First-principles data

Formula  Space group  Case  Method  Remark  Result  expt.
rhombohedral ordered Hg0.4Zn0.6S0.8Se0.2  R3m  (11-20) surface plane, 5.9 Å thick  PBEsol+D3  doubtful: it includes the strain energy of another functional's geometry  E_surf 0.62 J/m²  -
cubic ordered Hf0.5Zr0.5W2  F-43m  neutral W vacancy (VW), 24-site supercell  DFT (PBE)  -  mean outward relaxation of the nearest neighbours around the defect -0.078 angstrom; largest atomic shift in the host crystal 0.085 angstrom  -
orthorhombic Ge6NbTa2  C222  (0 0 1) surface plane, 6.8 Å thick  r2SCAN meta-GGA  -  vacuum work function 4.42 eV  -
tetragonal Co2Ge2La  I4/mmm  (1 0 1) surface plane, 3.8 Å thick  MACE-MPA-0 (machine-learned potential)  -  E_surf 1.35 J/m²  -
trigonal O2Ti  P3221  -  DFT (PBEsol)  -  formation energy from the elements -3.04 eV/atom  O2Ti (phase not stated): formation enthalpy -944.7 kJ/mol (298 K)
tetragonal ordered In0.5Al0.5Sb  P-4m2  -  HSE06@PBE  -  calculated maximum gap around the Fermi energy 1.169 eV; calculated E_gap (HOMO-LUMO) 1.169 eV  -
monoclinic ordered Sn0.25Ge0.75Se0.5S0.5  Pm  -  rev-vdW-DF2  -  lattice parameter along the a axis 4.323 angstrom; b-axis lattice constant 3.874 angstrom; cell length c 10.99 angstrom; density 5.040 g/cc; average nearest-neighbor distance 2.510 angstrom; mean interatomic distance between selenium and its 3 nearest neighbouring atoms 2.649 angstrom  -
ZrTiGe2Si2  C2  -  vdW-DF-C09  -  density of electronic states g(E) within roughly 0.4 eV on either side of the Fermi level 0.365 states/eV per atom  -
cubic O3SnSr  -  -  DFT-LDA  -  polycrystalline shear modulus in the Voigt-Reuss-Hill approximation 99.30 GPa; Hill-averaged Young's modulus 250.3 GPa; elastic tensor component C11 338.6 GPa; elastic tensor component C12 91.49 GPa; elastic tensor component C44 85.77 GPa; VRH Poisson's ratio 0.260  -
rhombohedral ordered GeTe0.5Se0.5  R3m  Bi substitutional on Te (BiTe) (site 2 of 2), site fraction 1/8  revPBE  -  calculated maximum gap around the Fermi energy 0.321 eV; calculated E_gap (HOMO-LUMO) 0.000 eV  -
AuAg9In2  P4/mmm  neutral In-on-Ag antisite (site 2 of 4), 24-atom cell, from the pure elements  DFT (PBEsol)  -  ΔE_f 0.30 eV  -
monoclinic In6SSe3Te2  Cm  freestanding sheet, thickness 1 layer  r2SCAN+D4  doubtful  E_vac − E_CBM 3.98 eV  -